Simulation summary

When KNaTe2Zn (space group C2/c) is calculated with r²SCAN+rVV10, the magnitude of C_Q(Na) is 0.811 MHz, the highest NQR transition frequency for Na is 0.426 MHz, the electric field gradient V_zz at Zn is -2.17 ×10²¹ V/m², the EFG asymmetry parameter η at the Zn site is 0.51, the magnitude of C_Q(Zn) is 6.40 MHz and the highest NQR transition frequency for Zn is 1.84 MHz.
When B2NiRuSr (space group I-4m2) is calculated with DFT (r2SCAN), the magnitude of C_Q(Ni) is 7.01 MHz, the highest NQR transition frequency for Ni is 3.50 MHz, the electric field gradient V_zz at Ru is 9.47 ×10²¹ V/m², the EFG asymmetry parameter η at the Ru site is 0.00, the magnitude of C_Q(Ru) is 105 MHz and the highest NQR transition frequency for Ru is 31.6 MHz.
When Ga3GeLa2Ni4 (space group P-4m2) is calculated with DFT (r2SCAN), the magnitude of C_Q(Ge) is 33.2 MHz and the highest NQR transition frequency for Ge is 5.53 MHz.
We ran DFT (r2SCAN) on MnTiV4 (space group C2/m) and found that its magnitude of C_Q(Mn) is 3.92 MHz and its highest NQR transition frequency for Mn is 1.17 MHz.
When PdSbYb (space group Pnma) is calculated with DFT (r2SCAN), the magnitude of C_Q(Sb) is 116 MHz and the highest NQR transition frequency for Sb is 34.3 MHz.
When HfIn2Sc (space group Cmmm) is calculated with DFT (r2SCAN), the magnitude of C_Q(Hf) is 1046 MHz, the highest NQR transition frequency for Hf is 212 MHz, the electric field gradient V_zz at In is -14.1 ×10²¹ V/m², the EFG asymmetry parameter η at the In site is 0.07, the magnitude of C_Q(In) is 264 MHz and the highest NQR transition frequency for In is 43.9 MHz.
When Ce2Rb2S6Sc (space group C2/m) is calculated with r²SCAN+rVV10, the magnitude of C_Q(Sc) is 3.64 MHz and the highest NQR transition frequency for Sc is 0.736 MHz.
We ran r²SCAN+U on Cu2F8InK (space group I422) and found that its magnitude of C_Q(Cu) is 90.5 MHz, its highest NQR transition frequency for Cu is 45.3 MHz, its electric field gradient V_zz at In is 2.41 ×10²¹ V/m², its EFG asymmetry parameter η at the In site is 0.00, its magnitude of C_Q(In) is 45.1 MHz and its highest NQR transition frequency for In is 7.51 MHz.
When Cl6NaRbZr (space group P-31c) is calculated with r²SCAN+rVV10, the magnitude of C_Q(Na) is 0.478 MHz, the highest NQR transition frequency for Na is 0.239 MHz, the electric field gradient V_zz at Zr is -0.72 ×10²¹ V/m², the EFG asymmetry parameter η at the Zr site is 0.00, the magnitude of C_Q(Zr) is 3.06 MHz and the highest NQR transition frequency for Zr is 0.918 MHz.
We ran DFT (r2SCAN) on SrLaAuSi3 (space group Fmmm) and found that its magnitude of C_Q(La) is 15.0 MHz and its highest NQR transition frequency for La is 3.10 MHz.
We ran DFT (r2SCAN) on PdPt6Ti (space group P4/mmm) and found that its magnitude of C_Q(Pd) is 47.4 MHz and its highest NQR transition frequency for Pd is 14.2 MHz.
When GaLaOS2 (space group Pca2_1) is calculated with DFT (r2SCAN), the magnitude of C_Q(Ga) is 38.5 MHz, the highest NQR transition frequency for Ga is 19.4 MHz, the electric field gradient V_zz at O is 0.36 ×10²¹ V/m², the EFG asymmetry parameter η at the O site is 0.54, the magnitude of C_Q(O) is 0.224 MHz and the highest NQR transition frequency for O is 0.064 MHz.
When KSe2V (space group R-3m) is calculated with DFT (r2SCAN), the magnitude of C_Q(V) is 9.09 MHz, the highest NQR transition frequency for V is 1.95 MHz, the electric field gradient V_zz at Se is -0.97 ×10²¹ V/m² and the EFG asymmetry parameter η at the Se site is 0.00.
When Al8CaMn4 (space group I4/mmm) is calculated with DFT (r2SCAN), the magnitude of C_Q(Mn) is 46.8 MHz and the highest NQR transition frequency for Mn is 13.6 MHz.
When CaK2Sb2Yb (space group P-4m2) is calculated with r²SCAN+rVV10, the magnitude of C_Q(Ca) is 1.25 MHz, the highest NQR transition frequency for Ca is 0.267 MHz, the electric field gradient V_zz at Sb is 4.22 ×10²¹ V/m², the EFG asymmetry parameter η at the Sb site is 0.09, the magnitude of C_Q(Sb) is 55.4 MHz and the highest NQR transition frequency for Sb is 16.6 MHz.
When CCoLi2O7S (space group P2_1/m) is calculated with r²SCAN+U, the magnitude of C_Q(S) is 0.681 MHz and the highest NQR transition frequency for S is 0.341 MHz.